First-principles data

formula, symmetry, method, remark, lowest optical phonon at the zone centre (negative if imaginary) [cm⁻¹]
InAl₃As₃Sb, "R3m, #160", PET-OMAD-S (machine-learned potential), -, 40.24
FrTlCl3, Fm-3m, PET-MAD-S 1.6+D3(BJ) (machine-learned potential), -, -47.06
Cs5F4Cl, C2/m, DFT-PBEsol, -, 31.57
Ga₂AlB₂As₅, "R3m, #160", DFT-PBEsol, -, 47.44
Fe₄GaAl₅, "P4/mmm, #123", DFT-PBEsol, -, 94.62
BaPtZn, "P6₃/mmc, #194", PET-OMat-S (machine-learned potential), -, 45.34
In₅P₂As₃, "C2, #5", DFT-PBEsol, -, 60.94
MnCoZn₂, "I4/mmm, #139", SevenNet-l3i5 (machine-learned potential), doubtful: it relaxed to a cell whose proportions differ from the given one's by over 8%, 146.7
Fe₂CoPtB₂, "Fmm2, #42", DFT-PBEsol, -, -50.13
MgPt₂Si₂, "C2/m, #12", DFT-PBEsol, -, 99.52
LaScZn₂, "P4/mmm, #123", PET-OMAD-S (machine-learned potential), -, 86.83
InAl₂NP₂, "Imm2, #44", SevenNet-0 (machine-learned potential), -, 98.68
MgCuAs, "P3m1, #156", PET-OMat-S (machine-learned potential), -, 59.80
AgBiOSe, "P4/nmm, #129", DFT-PBEsol, -, 38.72
La₇Bi₃N₂, "Cmmm, #65", DFT-PBEsol, -, 38.03
TaPd₃, "P2₁/m, #11", PET-MAD-S 1.6 (machine-learned potential), -, 67.49
MnAlSi, "P4/nmm, #129", DFT-PBEsol, -, 172.7
TaW₂Mo, "Imm2, #44", EAM (force field), -, 123.5
KNaC2, Pnma, PET-OMAD-S (machine-learned potential), -, 77.50
Ca₃Ag₂Zn₇, "R3̄m, #166", DFT-PBEsol, -, 61.69
In5NP2Sb2, R3m, DFT-PBEsol, -, 24.78
La₃NTeSe, "P2₁/m, #11", PET-OMAD-S (machine-learned potential), -, 42.55
InGaS₂Se, "Cm, #8", PET-OMat-S+D3(BJ) (machine-learned potential), -, 41.58
ZrTaSi, "P4/nmm, #129", DFT-PBEsol, -, 132.2